Calculated properties

Within HSE06+D3(BJ), O(N) (site 2 of 2) in beta-silicon nitride (4.17% O substitution) (remark: doubtful) is found to have a total spin moment per cell of 0.249 μ_B and a largest local magnetic moment (spin contribution) of 0.010 μ_B.
Within r2SCAN, C(N) (site 1 of 6) in ZnAl6SiN8 [Pm] (1 of 16 replaced) is found to have a total spin moment per cell of 1 μ_B and a largest local magnetic moment (spin contribution) of 0.344 μ_B.
Within r2SCAN, V(Al)⁰ in zincblende aluminium phosphide (54 atoms per supercell) (remark: doubtful: the moment doesn't fit the electron count, so bands are partly filled on this k-mesh) is found to have a total spin moment per cell of 1.25 μ_B and a largest local magnetic moment (spin contribution) of 0.138 μ_B.
Au(Mg) in layered perovskite Rb2MgF4 (1 of 5 replaced) was studied in PBEsol, where its total spin moment per cell equals 1 μ_B and its largest local magnetic moment (spin contribution) equals 0.513 μ_B.
V(Nb)⁰ in ilmenite-type sodium niobium oxide [R-3] (40 atoms per supercell) was studied in PBEsol, where its total spin moment per cell equals 5 μ_B and its largest local magnetic moment (spin contribution) equals 0.810 μ_B.
Bi(Te) (next to 2 Ga) in AlGaS2Te [Imm2] (1 of 6 replaced) was studied in r2SCAN, where its total spin moment per cell equals 1 μ_B and its largest local magnetic moment (spin contribution) equals 0.408 μ_B.
Within PBE, V(Cu)⁰ in 3R-CuRhO2 (28 atoms per supercell) is found to have a total spin moment per cell of 1 μ_B and a largest local magnetic moment (spin contribution) of 0.106 μ_B.
A neutral Al vacancy (next to 4 As) in GaAl3PAs3 [Pm] (32-atom cell) was studied in PBEsol (remark: doubtful), where its total spin moment per cell equals 0.240 μ_B and its largest local magnetic moment (spin contribution) equals 0.044 μ_B.
Within r2SCAN+D3(BJ), Ti(In) in InGa2AlAs4 [P-4m2] (1 of 4 replaced) is found to have a total spin moment per cell of 1 μ_B and a largest local magnetic moment (spin contribution) of 0.784 μ_B.
Within PBE+U, V(O)⁰ in KCoO2 [I-4] (32 atoms per supercell) is found to have a total spin moment per cell of 0.000 μ_B and a largest local magnetic moment (spin contribution) of 2.832 μ_B.
A neutral Al vacancy (site 2 of 2) in InGaAl2N4 [P2221] (32-atom cell) was studied in revTPSS, where its total spin moment per cell equals 3 μ_B and its largest local magnetic moment (spin contribution) equals 0.488 μ_B.
Within PBEsol, As(S) in MgIn2S4 (magnesium indium sulfide) [I41/amd] (1 of 16 replaced) (remark: doubtful) is found to have a total spin moment per cell of 0.223 μ_B and a largest local magnetic moment (spin contribution) of 0.047 μ_B.
Within PBEsol, P(S) (site 1 of 2) in SrLa2S2Se2 [Cc] (25% P substitution) (remark: doubtful: the moment doesn't fit the electron count, so bands are partly filled on this k-mesh) is found to have a total spin moment per cell of 0.500 μ_B and a largest local magnetic moment (spin contribution) of 0.106 μ_B.
Within r2SCAN, V(Sc)⁰ in Sc2H3P3O9 [P63/m] (34 atoms per supercell) is found to have a total spin moment per cell of 3 μ_B and a largest local magnetic moment (spin contribution) of 0.449 μ_B.
H(i)⁰ in Ba2BiTaO6 [Pm] (30 atoms per supercell) was studied in revPBE (remark: doubtful: the moment doesn't fit the electron count, so bands are partly filled on this k-mesh), where its total spin moment per cell equals 0.667 μ_B and its largest local magnetic moment (spin contribution) equals 0.154 μ_B.
Vanadium incorporated on the Ti sublattice in manganese(II) titanate-II (1 of 8 replaced) was studied in PBEsol, where its total spin moment per cell equals 1 μ_B and its largest local magnetic moment (spin contribution) equals 4.139 μ_B.